La<sub>Al</sub> in α-Al<sub>2</sub>O<sub>3</sub> [R-3c, #167] (charge +1, spin 1/2, about C1 symmetry, nucleus: Al with 6 O at 1.78 to 2.22 Å, 2.22 Å from the atom with the most spin) was studied in HSE, where its ²⁷Al quadrupolar coupling constant equals -7.95 MHz, its EFG asymmetry (V<sub>xx</sub> − V<sub>yy</sub>)/V<sub>zz</sub> equals 0.74, its net spin within the atom's Voronoi cell equals -0.006 electrons, its integrated s spin density inside the atomic PAW sphere equals -0.002 electrons, its atomic p spin population ρ<sub>p</sub> (PAW sphere) equals -0.004 electrons and its d contribution to the site's PAW-sphere spin magnetisation equals -0.001 electrons.